Simulation summary

According to r2SCAN, K substituting for Sc (K_{Sc}) in monoclinic ScAl7N8 (Cm) (an ordered alloy) has a nearest-neighbour K–N distance, charge state -1 of 2.25 Å and a K dopant offset from the lattice site at q = -1 of 0.26 Å.

At the HSE06 level, K substituting for Al (K_{Al}) in monoclinic Al7BN8 (Cm) (an ordered alloy, on the 4b site with 4 N neighbours at a mean 1.90 Å) (remark: this charge state isn't settled) shows a nearest-neighbour K–N distance, charge state -2 of 2.34 Å and a K dopant offset from the lattice site at q = -2 of 0.30 Å.